Calculations on Li2SrAg2P2 (R-3m) with DFT-PBEsol yield an E_f of -0.66 eV atom⁻¹.